* CaCu5-type LaCo$_{5}$, ion: H, by: interstitial: the learned potential PET-OMat (on structures that it relaxed and DFT didn't) H interstitial migration barrier (MLIP) 0.34 eV, energy barrier for interstitial hydrogen migration in three dimensions from a machine-learned interatomic potential 0.41 eV